First-principles data

When NaPt3O4 (Pm-3n, No. 223) is calculated with vdW-DF-cx, the DOS near EF (about ±0.4 eV) is 0.255 states/eV per atom.